First-principles data

Task: estimate the r2SCAN result for YScS$_3$ in #62 (remark: without LO-TO splitting).
Answer: highest optical phonon frequency at Γ 359 cm^-1

Task: estimate the r2SCAN+U+rVV10 result for Co$_2$(TeO$_3$)Cl$_2$ in #11 (remark: without LO-TO splitting).
Answer: highest optical phonon frequency at Γ 769 cm^-1

Task: estimate the r2SCAN+U result for CaLaMnSnO6 in P1 (remark: without LO-TO splitting).
Answer: highest optical phonon frequency at Γ 695 cm^-1

Q: What does r2SCAN give for NaMg$_4$(AsO$_4$)$_3$ in #122 (remark: without LO-TO splitting)?
A: The highest optical phonon frequency at Γ is 881 cm^-1.